Computed values

| Compound | Space group | System | Method | Remark | a_iso(¹⁷O) [MHz] | ¹⁷O axial hyperfine parameter b with A∥ = a + 2b [MHz] | Nuclear quadrupole coupling constant of ¹⁷O [MHz] | N↑ − N↓ in the atom's Voronoi cell [electrons] |
|---|---|---|---|---|---|---|---|---|
| quartz (SiO2) | P3221, #154 | interstitial sodium atom, charge 0, spin 1/2, about C1 symmetry, nucleus: O with 2 Si at 1.60 to 1.71 Å and 1 Na at 2.34 Å, 1.71 Å from the atom with the most spin | PBEsol on HSE06 geometries | this charge is never the stable one | -28.8 | -2.51 | -5.10 | 0.022 |